First-principles data

1. ZnTlAlS3Te (P1): r²SCAN+rVV10 cell volume per atom 24.9 A^3/atom